Computed values

Calculations on the gas-phase reaction RuO → Ru + O with PBE0-D3(BJ) (remark: spin-orbit coupling is treated only roughly) yield a Ru-O bond distance to the departing ligand in the reactant complex of 1.693 Å, a sum of Wiberg-Mayer bond orders to the leaving ligand of 1.92, a k_rel (relaxed force constant) of the bond undergoing dissociation of 689 N/m, a net Bader charge on the leaving group in the reactant of -0.71 e and an unrelaxed electronic dissociation energy of 458 kJ/mol.